Calculated properties

TiTaSi4 (P2/c), (010) surface, 8.6 Å film / PBEsol / density of states within about 0.2 eV of the Fermi level 0.670 states/eV per atom
TaS2 (tantalum(IV) sulfide) (No. 166), ultrathin sheet, 3-layer-thick film / PBE / density of states within about 0.2 eV of the Fermi level 0.481 states/eV per atom
Nb2AsP (010) (No. 44), 6.8 Å thick film / PBE / density of states within about 0.2 eV of the Fermi level 0.636 states/eV per atom
CoCu3 (No. 166) / PBEsol / density of states within about 0.2 eV of the Fermi level 0.663 states/eV per atom / mean Fermi velocity 4.226 10⁵ m/s / spin polarisation near the Fermi level -50.65 % / largest spin moment on one atom 1.579 μB
PdNiAlBi (100) (No. 31), 4.2 Å thick film / PBE / density of states within about 0.2 eV of the Fermi level 0.529 states/eV per atom
NbS2 (niobium disulphide) (No. 186), ultrathin sheet, 3-layer-thick film / LDA (VWN) / density of states within about 0.2 eV of the Fermi level 0.579 states/eV per atom
AuAg2 (No. 164) / r²SCAN / density of states within about 0.2 eV of the Fermi level 0.263 states/eV per atom / mean Fermi velocity 13.49 10⁵ m/s
MnP-type palladium monosilicide (No. 62) / PBE / density of states within about 0.2 eV of the Fermi level 0.238 states/eV per atom
CoNiGeSi (010) (No. 31), 15.8 Å thick film / PBEsol / density of states within about 0.2 eV of the Fermi level 0.561 states/eV per atom
PtCoO2 (11-20) (No. 166), 5.7 Å thick film / rev-vdW-DF2 / density of states within about 0.2 eV of the Fermi level 0.627 states/eV per atom
ThCr2Si2-type SrCo2P2 (101), 3.5 Å thick film / PBEsol (remark: doubtful) / density of states within about 0.2 eV of the Fermi level 0.745 states/eV per atom / spin polarisation near the Fermi level -44.04 %
Li3Al2 (0001) (No. 166), 9.4 Å thick film / r²SCAN / density of states within about 0.2 eV of the Fermi level 0.406 states/eV per atom
NbW (010) (No. 65), 6.7 Å thick film / PBEsol / density of states within about 0.2 eV of the Fermi level 0.968 states/eV per atom
B2 nickel monoaluminide (110) (No. 221), 18.2 Å thick film / PBE / density of states within about 0.2 eV of the Fermi level 0.469 states/eV per atom
MgSb2 (No. 11) / LDA / density of states within about 0.2 eV of the Fermi level 0.331 states/eV per atom
Li2AuNiO4 (No. 119) / PBE / density of states within about 0.2 eV of the Fermi level 0.286 states/eV per atom
IrGe (001) (No. 62), 9.4 Å thick film / r²SCAN+rVV10 (remark: doubtful: the average over energy may be far from the value at the Fermi level itself, and can even change the other way) / density of states within about 0.2 eV of the Fermi level 0.400 states/eV per atom
CuIn2 (C2/m) / PBE / density of states within about 0.2 eV of the Fermi level 0.355 states/eV per atom / mean Fermi velocity 10.81 10⁵ m/s
GaAlNAs (No. 160) / r²SCAN / density of states within about 0.2 eV of the Fermi level 0.113 states/eV per atom
dhcp palladium (0001), 11.3 Å thick film / LDA+SOC / density of states within about 0.2 eV of the Fermi level 2.147 states/eV per atom
WMo, (010) thin film, ~9 Å slab cut parallel to {110} of the cubic parent structure, with Nb occupying the outermost Mo sites / PBE / density of states within about 0.2 eV of the Fermi level 0.705 states/eV per atom
B19 WIr (001), 9.7 Å thick film / PBE / density of states within about 0.2 eV of the Fermi level 0.857 states/eV per atom
RuCuAl4 (100) (No. 97), 5.9 Å thick film / LDA / density of states within about 0.2 eV of the Fermi level 0.628 states/eV per atom
TiNbGe2 (100) (No. 65), 5.4 Å thick film / PBEsol / density of states within about 0.2 eV of the Fermi level 1.053 states/eV per atom